Simulation summary

H-terminated Si(100)-(2×1), one H per surface dimer atom, reaction Si-H* + MoOCl4 → Si-Cl* + MoHOCl3, surface cell area 1.18 nm² by r2SCAN+rVV10 -> Mo–Cl separation at the saddle point for the bond that breaks 2.82 Å, zero-point energy of the transition state less that of the separated reactants -0.02 eV